Simulation summary

* ordered Sc0.625In0.375N in P4mm, sulfur at the nitrogen position (site 8 of 8), 3.12% S: HSE06 theoretical widest gap near the Fermi level 1.154 eV, theoretical gap between filled and empty levels 0.000 eV